Simulation summary

* diamond (Fd-3m) with Ge on 0.781% of the C sites (1.4×10²¹ cm⁻³), periodic array of neutral dopants, at the undoped r2SCAN lattice, no spin-orbit coupling: LAK on r2SCAN geometries (remark: not checked against measurements) no. of free carriers per dopant (host conduction or valence band) 0.00
* InP (F-43m) at a substitutional Al doping level of 3.1×10²⁰ cm⁻³ (In-site dopant fraction x = 1.56%), periodic array of neutral dopants, at the undoped r2SCAN+rVV10 lattice, no spin-orbit coupling: r²SCAN (remark: not checked against measurements) no. of free carriers per dopant (host conduction or valence band) 0.00